DFT results

Calculations on a W atom (in Cl5W; bonded to 5 Cl, and to O of the surface) of reacted WCl6 (split into Cl5W (on Hf and O) and Cl (on Hf)) on hydroxyl-covered monoclinic HfO2(-111) with OH densities of 2.3 nm⁻² (terminal) and 2.3 nm⁻² (bridging) (adsorbate coverage of 0.76 per nm²) with r2SCAN+rVV10 (remark: other products may be lower) yield a shortest W–Cl bond length of 2.24 angstrom, a largest bond length d(W–Cl) of 2.50 angstrom, a W–O bond length to the surface of 1.76 angstrom and a perpendicular height above the outermost heavy atom of the adsorbate-free substrate of 1.9 angstrom.